{"compound": "GdWRu4Si3", "space_group": "P4/nmm", "method": "r2SCAN", "ΔH_f [eV per atom]": -0.6}
{"compound": "LiYCdTe3", "space_group": "R3m", "method": "r2SCAN+rVV10", "ΔH_f [eV per atom]": -1.2}
{"compound": "LuPt3O4", "space_group": "Pm-3n", "system": "no spin", "method": "r2SCAN", "ΔH_f [eV per atom]": -1.2}
{"compound": "SrPtBi", "space_group": "Pnma", "method": "PBE", "ΔH_f [eV per atom]": -0.8}
{"compound": "LiUN2", "space_group": "I41/amd", "method": "r2SCAN", "ΔH_f [eV per atom]": -1.4}
{"compound": "ErV2B6", "space_group": "P6/mmm", "method": "PBE", "ΔH_f [eV per atom]": -0.7}
{"compound": "Na3Li2BO4", "space_group": "C2/c", "method": "PBE", "ΔH_f [eV per atom]": -1.8}
{"compound": "VO", "space_group": "Pmmn", "method": "HSE06", "ΔH_f [eV per atom]": -2.5, "measured": "VO (Fm-3m): formation enthalpy = -100 kcal/mol (298 K)"}
{"compound": "Li2CdGeSe4", "space_group": "I-42m", "method": "r2SCAN", "ΔH_f [eV per atom]": -0.9}
{"compound": "TaRuSi", "space_group": "Pnma", "method": "PBE", "ΔH_f [eV per atom]": -0.7}
{"compound": "Co2ZrGe", "space_group": "Fm-3m", "method": "r2SCAN", "ΔH_f [eV per atom]": -0.4}
{"compound": "Cs3FeO3", "space_group": "P-62m", "method": "r2SCAN", "ΔH_f [eV per atom]": -1.5}
{"compound": "ThTeI2", "space_group": "Pnma", "method": "r2SCAN+D4", "ΔH_f [eV per atom]": -1.3}
{"compound": "Föppl-structure Li2O2", "method": "PBE", "ΔH_f [eV per atom]": -1.4, "measured": "formation enthalpy = -632.62 kJ/mol (hexagonal, 298 K)"}
{"compound": "Rb2InAsCl6", "space_group": "Fm-3m", "method": "r2SCAN+rVV10", "ΔH_f [eV per atom]": -1.5}
{"compound": "EuRhIn", "space_group": "Pnma", "method": "r2SCAN", "ΔH_f [eV per atom]": -0.7}
{"compound": "LuZnSn", "space_group": "P63/mmc", "method": "r2SCAN", "ΔH_f [eV per atom]": -0.5}
{"compound": "NbW8Mn", "space_group": "R3m", "system": "no spin", "method": "r2SCAN", "ΔH_f [eV per atom]": 0.1}
{"compound": "KSc2F7", "space_group": "I4/mmm", "method": "r2SCAN", "ΔH_f [eV per atom]": -4.0}
{"compound": "Cs4CoO2I2", "space_group": "Immm", "method": "r2SCAN+rVV10", "ΔH_f [eV per atom]": -1.5}
{"compound": "ZrTa2Os2Ir", "space_group": "Imma", "method": "r2SCAN", "ΔH_f [eV per atom]": -0.5}
{"compound": "ZrCo5", "space_group": "P6/mmm", "method": "PBE", "ΔH_f [eV per atom]": -0.1}
{"compound": "TmMn4Ge", "space_group": "Cmcm", "method": "r2SCAN", "ΔH_f [eV per atom]": -0.3}
{"compound": "NiMnF4", "space_group": "P2", "method": "r2SCAN+U", "ΔH_f [eV per atom]": -2.6}
{"compound": "FeMoI5", "space_group": "C2/m", "method": "r2SCAN+U+rVV10", "ΔH_f [eV per atom]": -0.4}
{"compound": "MnFeO3(OH)", "space_group": "Pm", "method": "r2SCAN+U", "ΔH_f [eV per atom]": -1.6}
{"compound": "Cs2Cu2HfTe4", "space_group": "P42/mcm", "method": "PBE", "ΔH_f [eV per atom]": -0.7}
{"compound": "CaCd2In2P4", "space_group": "P-3m1", "method": "r2SCAN", "ΔH_f [eV per atom]": -0.5}
{"compound": "K3Mn2OsH9", "space_group": "R-3m", "method": "r2SCAN+rVV10", "ΔH_f [eV per atom]": -0.3}
{"compound": "ScMnC2", "space_group": "P4/nmm", "method": "r2SCAN", "ΔH_f [eV per atom]": -0.3}
{"compound": "LaPtSb", "space_group": "F-43m", "method": "r2SCAN", "ΔH_f [eV per atom]": -1.3}
{"compound": "Mn3Ni8Cu2Ga3", "space_group": "P4/mmm", "method": "r2SCAN", "ΔH_f [eV per atom]": -0.3}